{"compound": "InAs", "space_group": "F-43m", "system": "in compression along [111], other stresses relaxed", "method": "DFT (PBEsol)", "remark": "not checked against measurements; in r2SCAN an instability sets in before the peak", "ideal strength in compression (first peak of true stress vs. strain) [GPa]": 11.7, "nominal compressive strain at the stress maximum [%]": 20}